DFT results

DFT-PBEsol run on NbO2 (C2/m), (100) surface, 18.4 Å film finished: surface energy per unit area = 1.41 J m-2
DFT-PBEsol run on hexagonal CsC8 (No. 191), (10-10) surface plane, 8.6 Å film finished: surface energy per unit area = 2.70 J m-2
DFT-PBE run on omega-phase Ti, (0001) surface plane, 6.5 Å film (remark: doubtful: it includes the strain energy of another functional's geometry) finished: surface energy per unit area = 1.89 J m-2; vs measured: Ti (phase not stated): mean surface energy 1.69 J/m² (at the melting point)
MACE-MPA-0 (machine-learned potential) run on γ′-Co3Al, (111) surface plane, 6.1 Å film finished: surface energy per unit area = 1.91 J m-2
PET-OMat-S+D3(BJ) (machine-learned potential) run on zinc-blende GaSb (F-43m), (110) surface, 6.6 Å film finished: surface energy per unit area = 0.68 J m-2
SevenNet-l3i5 (machine-learned potential) run on tetragonal VNbO4 (No. 113), (100) surface plane, 9.4 Å film finished: surface energy per unit area = 0.93 J m-2
DFT (LDA) run on hexagonal TaNbC2 (No. 187), (11-20) surface plane, 9.0 Å film finished: surface energy per unit area = 2.95 J m-2
DFT-PBEsol run on FeB-type TiSi, (010) surface plane, 3.6 Å film finished: surface energy per unit area = 2.19 J m-2